DFT results

Compound  Method  Remark  Result
amorphous Ge21Sb44Te11Se24 (at.%)  r²SCAN with HSE06's shift  a learned potential made the glass; this method failed a lab check: Tauc gap, between like materials  calculated optical band gap (Tauc) 0.386 eV
amorphous Al0.85Sc0.15O1.23N0.18  r²SCAN+rVV10  a learned potential made the glass; this method failed its lab check; its conductivities tend to be low  κ_AF at 600 K 1.75 W m⁻¹ K⁻¹
amorphous ZrO2-TiO2 (molar ratio 89:11)  r²SCAN+rVV10  a learned potential made the glass  site-averaged O Born charge -2.60 e; site-averaged Ti Born charge 4.87 e; site-averaged Zr Born charge 5.24 e
amorphous GeO2–B2O3–SiO2 (45.8 mol% GeO2, 20.5 mol% B2O3, 33.7 mol% SiO2)  r²SCAN with HSE06's shift  a learned potential made the glass  calculated optical band gap (Tauc) 6.314 eV; n at 633 nm 1.510